At the GAM level, VTaCN [P-3m1, No. 164] shows a volume per atom of 10 Å³ per atom.